First-principles data

regular As-As bond + O, near the Al₂O₃/GaAs(001) interface, As-terminated (1.0 Å into the GaAs from interface 1, the upper As-terminated (001) face of GaAs against Al2O3) was studied in r²SCAN (remark: one site in one model; a metastable level in HSE06; the passivant doesn't stay bonded at the defect; the defect moves or rebonds away from this site; includes a wider rearrangement of the stack; the same calculation in HSE06 missed its lab check), where its transition level above valence band of GaAs (+2/+1) equals 0.16 eV.

Within r²SCAN, a Ga-site vacancy close to the HfO₂/GaAs(110) interface (5.0 Å into the GaAs from interface 2, the lower (110) face of GaAs against HfO2, at a site bonded to 4 As) (remark: one site in one model; the defect moves or rebonds away from this site; the same calculation in HSE06 missed its lab check) is found to have a transition level above valence band of GaAs (+1/-2) of 0.20 eV.